Calculated properties

PBE run on ordered GaP0.75As0.25 [P-4m2, no. 115], at the lattice parameters of In4P3As finished: mean distance to the nearest neighbour = 2.596 Å, mean distance from the Ga site to its 4 nearest neighbours = 2.605 Å
PET-OMAD-S+D3(BJ) (machine-learned potential) run on AlYO3 [P3m1], at 6 GPa (remark: without LO-TO splitting) finished: highest zone-center phonon frequency = 718 cm⁻¹